Task: estimate the LAK on r2SCAN geometries result for an O atom (neighbours In at 2.29 Å (which has 6 O), Zn at 2.29 Å (4 O), In at 2.29 Å (5 O), In at 2.32 Å (5 O), In at 2.34 Å (6 O); 2.82 Å from the defect) at an O vacancy (charge +1; the missing O was bonded to 2 In and 1 Ga; nearest metals In at 2.0 Å, Ga at 2.0 Å, In at 2.1 Å, Ga at 3.3 Å and Zn at 3.5 Å) in a-InGaZnO$_4$ (cooling rate 3 K/ps) (remark: not checked against measurements; a learned potential made the glass; it may ionize in a larger cell; this form is never the stable one in HSE06).
Answer: ¹⁷O isotropic hyperfine coupling constant -98.0 MHz, principal value of A(¹⁷O) with the smallest magnitude -83.0 MHz, principal ¹⁷O HFCC (middle in magnitude) -83.0 MHz and principal value of A(¹⁷O) with the largest magnitude -127 MHz

Task: estimate the LAK on r2SCAN geometries result for an O atom (neighbours Ga at 1.92 Å (which has 3 O), Zn at 1.97 Å (4 O), Zn at 2.04 Å (4 O), Zn at 2.08 Å (4 O); 3.25 Å from the defect) at an O vacancy holding one H (charge 0; as H on metal; the missing O was bonded to 2 Ga and 2 Zn; nearest metals Ga at 1.8 Å, Ga at 1.8 Å, Zn at 2.3 Å, Zn at 2.3 Å and Zn at 3.5 Å) in amorphous Ga-Zn-O with Ga:Zn = 1:1 (remark: not checked against measurements; a learned potential made the glass; this form is never the stable one in HSE06).
Answer: ¹⁷O isotropic hyperfine coupling constant -100 MHz, principal value of A(¹⁷O) with the smallest magnitude -87.0 MHz, principal ¹⁷O HFCC (middle in magnitude) -87.0 MHz and principal value of A(¹⁷O) with the largest magnitude -127 MHz

Task: estimate the r²SCAN result for an O atom (neighbours Ga at 1.84 Å (which has 3 O), Ga at 1.93 Å (5 O), In at 2.14 Å (5 O); 5.65 Å from the defect) at an O vacancy holding one H (charge 0; as H on metal; the missing O was bonded to 1 Ga and 3 Zn; nearest metals Ga at 1.8 Å, Zn at 2.0 Å, Zn at 2.0 Å, Zn at 2.6 Å and In at 3.3 Å) in amorphous indium gallium zinc oxide with an atomic ratio of In:Ga:Zn = 1:3:6 (remark: not checked against measurements; a learned potential made the glass; this form is never the stable one in HSE06).
Answer: ¹⁷O isotropic hyperfine coupling constant -52.0 MHz, principal value of A(¹⁷O) with the smallest magnitude -36.1 MHz, principal ¹⁷O HFCC (middle in magnitude) -36.8 MHz and principal value of A(¹⁷O) with the largest magnitude -83.2 MHz

Task: estimate the LAK on r2SCAN geometries result for an O atom (neighbours Ga at 1.80 Å (which has 3 O), Ga at 1.82 Å (4 O), Zn at 2.08 Å (5 O); 3.03 Å from the defect) at an O vacancy (charge +1; the missing O was bonded to 2 Ga and 1 Zn; nearest metals Ga at 1.9 Å, Ga at 1.9 Å, Zn at 2.6 Å, Ga at 3.1 Å and Ga at 3.3 Å) in amorphous Ga-Zn-O with Ga:Zn = 5:1 (remark: not checked against measurements; a learned potential made the glass; this form is never the stable one in HSE06).
Answer: ¹⁷O isotropic hyperfine coupling constant -16.0 MHz, principal value of A(¹⁷O) with the smallest magnitude -3.4 MHz, principal ¹⁷O HFCC (middle in magnitude) -3.8 MHz and principal value of A(¹⁷O) with the largest magnitude -40.7 MHz

Task: estimate the LAK on r2SCAN geometries result for an O atom (neighbours Ga at 1.78 Å (which has 3 O), Zn at 1.90 Å (4 O), In at 2.24 Å (6 O); 3.06 Å from the defect) at an O vacancy (charge +1; the missing O was bonded to 1 In, 1 Ga and 1 Zn; nearest metals Ga at 1.7 Å, In at 2.0 Å, Zn at 2.5 Å, Ga at 3.2 Å and Ga at 3.5 Å) in amorphous indium gallium zinc oxide with an atomic ratio of In:Ga:Zn = 1:4:1 (remark: not checked against measurements; a learned potential made the glass; this form is never the stable one in HSE06).
Answer: ¹⁷O isotropic hyperfine coupling constant -26.8 MHz, principal value of A(¹⁷O) with the smallest magnitude -11.4 MHz, principal ¹⁷O HFCC (middle in magnitude) -12.5 MHz and principal value of A(¹⁷O) with the largest magnitude -56.4 MHz

Q: What does HSE06 on r2SCAN geometries give for an O atom (neighbours Ga at 1.86 Å (which has 4 O), Ga at 2.01 Å (4 O), Ga at 2.05 Å (5 O), Ga at 2.29 Å (4 O); 2.35 Å from the defect) at an O vacancy holding one H (charge 0; as H on metal; the missing O was bonded to 3 Ga; nearest metals Ga at 1.7 Å, Ga at 1.9 Å, Ga at 2.1 Å, Ga at 2.8 Å and Ga at 3.1 Å) in amorphous Ga2O3 (remark: not checked against measurements; a learned potential made the glass; this form is never the stable one in HSE06)?
A: The ¹⁷O isotropic hyperfine coupling constant is -218 MHz, the principal value of A(¹⁷O) with the smallest magnitude is -201 MHz, the principal ¹⁷O HFCC (middle in magnitude) is -203 MHz and the principal value of A(¹⁷O) with the largest magnitude is -251 MHz.

Task: estimate the r²SCAN result for an O atom (neighbours Zn at 2.01 Å (which has 4 O), Zn at 2.03 Å (4 O), Zn at 2.03 Å (4 O), Zn at 2.04 Å (4 O); 1.97 Å from the defect) at an O vacancy (charge +1; the missing O was bonded to 4 Zn; nearest metals Zn at 1.8 Å, Zn at 1.9 Å, Zn at 2.0 Å, Zn at 3.0 Å and Zn at 3.3 Å) in amorphous indium gallium zinc oxide with an atomic ratio of In:Ga:Zn = 1:1:4 (remark: not checked against measurements; a learned potential made the glass; it may ionize in a larger cell; this form is never the stable one in HSE06).
Answer: ¹⁷O isotropic hyperfine coupling constant -50.8 MHz, principal value of A(¹⁷O) with the smallest magnitude -46.5 MHz, principal ¹⁷O HFCC (middle in magnitude) -46.7 MHz and principal value of A(¹⁷O) with the largest magnitude -59.2 MHz

Q: What does LAK on r2SCAN geometries give for an O atom (neighbours Ga at 1.86 Å (which has 3 O), Ga at 1.95 Å (4 O), In at 2.16 Å (5 O); 1.93 Å from the defect) at an O vacancy holding one H (charge 0; as H on metal; the missing O was bonded to 1 In, 1 Ga and 1 Zn; nearest metals In at 2.0 Å, Zn at 2.1 Å, Ga at 2.5 Å, Ga at 3.2 Å and Zn at 3.5 Å) in amorphous indium gallium zinc oxide with an atomic ratio of In:Ga:Zn = 1:2:1 (remark: not checked against measurements; a learned potential made the glass; this form is never the stable one in HSE06)?
A: The ¹⁷O isotropic hyperfine coupling constant is -31.5 MHz, the principal value of A(¹⁷O) with the smallest magnitude is -18.1 MHz, the principal ¹⁷O HFCC (middle in magnitude) is -18.6 MHz and the principal value of A(¹⁷O) with the largest magnitude is -57.9 MHz.

Task: estimate the HSE06 on r2SCAN geometries result for an O atom (neighbours Ga at 1.86 Å (which has 3 O), Zn at 2.02 Å (4 O), In at 2.20 Å (6 O), Zn at 2.37 Å (6 O); 3.02 Å from the defect) at an O vacancy (charge +1; the missing O was bonded to 1 Ga and 2 Zn; nearest metals Ga at 1.8 Å, Zn at 2.0 Å, Zn at 2.8 Å, Zn at 3.0 Å and Zn at 3.3 Å) in amorphous In-Ga-Zn oxide (In:Ga:Zn = 2:1:1) (remark: not checked against measurements; a learned potential made the glass; this form is never the stable one in HSE06).
Answer: ¹⁷O isotropic hyperfine coupling constant -38.6 MHz, principal value of A(¹⁷O) with the smallest magnitude -27.2 MHz, principal ¹⁷O HFCC (middle in magnitude) -27.4 MHz and principal value of A(¹⁷O) with the largest magnitude -61.2 MHz

Q: What does LAK on r2SCAN geometries give for an O atom (neighbours Ga at 1.85 Å (which has 4 O), Ga at 1.85 Å (3 O), Zn at 1.98 Å (4 O); 2.8 Å from the defect) at an O vacancy holding one H (charge 0; as H on metal; the missing O was bonded to 2 Ga and 1 Zn; nearest metals Ga at 1.7 Å, Zn at 2.0 Å, Ga at 2.8 Å, Ga at 3.3 Å and Ga at 3.3 Å) in amorphous In-Ga-Zn oxide (In:Ga:Zn = 1:3:2) (remark: not checked against measurements; a learned potential made the glass; it may ionize in a larger cell; this form is never the stable one in HSE06)?
A: The ¹⁷O isotropic hyperfine coupling constant is -81.0 MHz, the principal value of A(¹⁷O) with the smallest magnitude is -69.0 MHz, the principal ¹⁷O HFCC (middle in magnitude) is -69.0 MHz and the principal value of A(¹⁷O) with the largest magnitude is -105 MHz.

Q: What does LAK on r2SCAN geometries give for an O atom (neighbours Ga at 1.82 Å (which has 3 O), In at 2.15 Å (5 O), In at 2.24 Å (6 O), In at 2.37 Å (6 O); 4.18 Å from the defect) at an O vacancy holding one H (charge 0; as H on metal; the missing O was bonded to 3 In and 1 Ga; nearest metals In at 2.1 Å, In at 2.4 Å, Ga at 2.6 Å, In at 3.0 Å and In at 3.0 Å) in amorphous indium gallium zinc oxide with an atomic ratio of In:Ga:Zn = 4:1:1 (remark: not checked against measurements; a learned potential made the glass; this form is never the stable one in HSE06)?
A: The ¹⁷O isotropic hyperfine coupling constant is -31.6 MHz, the principal value of A(¹⁷O) with the smallest magnitude is -20.9 MHz, the principal ¹⁷O HFCC (middle in magnitude) is -21.3 MHz and the principal value of A(¹⁷O) with the largest magnitude is -52.6 MHz.